Computed values

[SOGGA] SnPbSTe in P1̄, neutral S-on-Sn antisite, supercell of 32 atoms: calculated energy separation between the highest filled and lowest empty states = 0.161 eV
[OFR2] Hg₂CdSe₂Te in Cm: calculated energy separation between the highest filled and lowest empty states = 0.020 eV
[DD-RSH-CAM] fergusonite YNbO4 in C2/c, Ni substituting for Nb, 1 in 4: calculated energy separation between the highest filled and lowest empty states = 1.382 eV, cell spin magnetic moment = 1 μ_B, largest on-site spin moment = 1.131 μ_B
[r2SCANh] TlNaFr₂Cl₆ in Fm3̄m: calculated energy separation between the highest filled and lowest empty states = 3.075 eV
[r2SCAN] ZnAu₂At₄ in P4̄2m, Pt atom occupying an Au lattice site, 1/8 substitution: calculated energy separation between the highest filled and lowest empty states = 0.000 eV
[r2SCAN] SnAg₂Se₂Te in Cm, Bi atom occupying a Te lattice site, 1/6 substitution: calculated energy separation between the highest filled and lowest empty states = 0.000 eV
[vdW-DF2] chalcopyrite InAgSe₂ in I4̄2d, Si atom occupying an Ag lattice site, 1/10 substitution: calculated energy separation between the highest filled and lowest empty states = 0.000 eV
[HSE06] beta-TaNO in P2₁/c, Ru atom occupying a Ta lattice site, 1/8 substitution: calculated energy separation between the highest filled and lowest empty states = 1.549 eV, cell spin magnetic moment = 1 μ_B, largest on-site spin moment = 0.808 μ_B
[HSE06] ordered Ta₀.₁₂₅Nb₀.₈₇₅As₀.₃₇₅P₀.₆₂₅ in C2, neutral missing As atom (next to 6 Nb), supercell of 32 atoms: calculated energy separation between the highest filled and lowest empty states = 0.000 eV
[HSE06] Pt₂Sn₂TiSe₁₀ in P3m1, In atom occupying a Pt lattice site (site 1 of 2), 1/6 substitution: calculated energy separation between the highest filled and lowest empty states = 0.000 eV
[HSE06] IrRb₄O₄ in C2/m, neutral O self-interstitial, supercell of 36 atoms: calculated energy separation between the highest filled and lowest empty states = 1.566 eV, cell spin magnetic moment = 12 μ_B, largest on-site spin moment = 1.434 μ_B
[PBEsol] ordered CdS₀.₂₅Se₀.₇₅ in Pm, neutral Cd self-interstitial, supercell of 32 atoms: calculated energy separation between the highest filled and lowest empty states = 0.000 eV
[BEEF-vdW] In₄NPAs₂ in Pmm2: calculated energy separation between the highest filled and lowest empty states = 0.000 eV
[r2SCAN] ordered Cd₂Sn₂.₅Ge₀.₅O₈ in P1̄, neutral missing Cd atom (site 2 of 2), supercell of 26 atoms: calculated energy separation between the highest filled and lowest empty states = 0.377 eV
[rVV10] ordered WS₀.₅Se₁.₅ in P3m1, neutral missing W atom (site 1 of 4), supercell of 48 atoms (remark: doubtful: the moment doesn't fit the electron count, so bands are partly filled on this k-mesh): calculated energy separation between the highest filled and lowest empty states = 0.000 eV
[MS1] ordered In₀.₈Ga₀.₂P₀.₂As₀.₈ in Cm: calculated energy separation between the highest filled and lowest empty states = 0.186 eV
[PBEsol] stannite HgCu₂SiTe₄ in I4̄2m, Mn atom occupying a Si lattice site, 1/4 substitution (remark: doubtful: the moment doesn't fit the electron count, so bands are partly filled on this k-mesh): calculated energy separation between the highest filled and lowest empty states = 0.000 eV
[AM05] TlSe-type InTe: calculated energy separation between the highest filled and lowest empty states = 0.000 eV
[HSE06] AlCa₃Na₃P₄ in P6₃mc, neutral P self-interstitial, supercell of 44 atoms: calculated energy separation between the highest filled and lowest empty states = 0.722 eV, cell spin magnetic moment = 1 μ_B, largest on-site spin moment = 0.248 μ_B
[HSE06+D3(BJ)] ordered W₀.₄Mo₀.₆S₁.₂Se₀.₈ in Cm, neutral missing W atom (next to 3 S and 3 Se), supercell of 30 atoms: calculated energy separation between the highest filled and lowest empty states = 0.058 eV, largest on-site spin moment = 0.004 μ_B
[r2SCAN+D3(BJ)-ATM] Y3Sc2AlPN5 in P1, close pair: calculated energy separation between the highest filled and lowest empty states = 0.000 eV
[GAM] ordered TiPtGe₀.₂₅Si₀.₇₅ in I4̄2m, neutral Ti-on-Pt antisite, supercell of 24 atoms (remark: doubtful: the moment doesn't fit the electron count, so bands are partly filled on this k-mesh): calculated energy separation between the highest filled and lowest empty states = 0.000 eV
[PBEsol] Ga₆NP₅ in P3m1, neutral missing Ga atom (site 6 of 6), supercell of 48 atoms: calculated energy separation between the highest filled and lowest empty states = 0.000 eV
[r2SCAN0] BaAlBO3F2 in P63/m, neutral Al-on-Ba antisite, 48-atom cell: calculated energy separation between the highest filled and lowest empty states = 3.949 eV, cell spin magnetic moment = 1 μ_B, largest on-site spin moment = 0.162 μ_B
[HISS] Cu₂Ba₃Rb₂Sb₂S₁₀ in P1̄, Cl atom occupying a S lattice site (next to 1 Sb), 1/20 substitution: calculated energy separation between the highest filled and lowest empty states = 1.409 eV, cell spin magnetic moment = 1 μ_B, largest on-site spin moment = 0.402 μ_B
[rVV10] ordered GaTe₀.₃₇₅Se₀.₅S₀.₁₂₅ in P1, As atom occupying a Se lattice site (site 3 of 4), 1/8 substitution (remark: doubtful: the moment doesn't fit the electron count, so bands are partly filled on this k-mesh): calculated energy separation between the highest filled and lowest empty states = 0.000 eV
[HSE06] SnPbSe₂ in P2/m, S atom occupying a Se lattice site (site 4 of 4), 1/16 substitution: calculated energy separation between the highest filled and lowest empty states = 0.041 eV
[HISS] Pb2CdO2I2, N substituting for O in a sheet, 1 in 10: calculated energy separation between the highest filled and lowest empty states = 1.831 eV, cell spin magnetic moment = 1 μ_B, largest on-site spin moment = 0.658 μ_B
[PBEsol] HgAg₂GeTe₄ in I4̄: calculated energy separation between the highest filled and lowest empty states = 0.000 eV
[mTASK] PtZrS₃Te in P3m1, vanadium atom occupying a Pt lattice site, 1/4 substitution: calculated energy separation between the highest filled and lowest empty states = 0.000 eV
[PBEsol] Hg3Zn3S4Se2 in Cm, neutral Hg-on-Se antisite (next to 1 Hg and 3 Zn), 36-atom cell: calculated energy separation between the highest filled and lowest empty states = 0.086 eV
[r2SCAN] BiAgCaSr in F4̄3m, Sn atom occupying a Bi lattice site, 1/8 substitution: calculated energy separation between the highest filled and lowest empty states = 0.000 eV